In the lab, SmFeO3 (Pnma) shows an optical gap of 2.06 eV. With HISS, we obtain for orthoferrite SmFeO₃ (Pnma, No. 62) (r2SCAN+U relaxed structure) (remark: 4f levels left out) a theoretical E_g (direct) of 4.60 eV. With G0W0 from HSE06, we obtain for K₃Nb₂AsSe₁₁ (Cc, No. 9) (at the r2SCAN+rVV10 geometry) a theoretical E_g (direct) of 2.56 eV.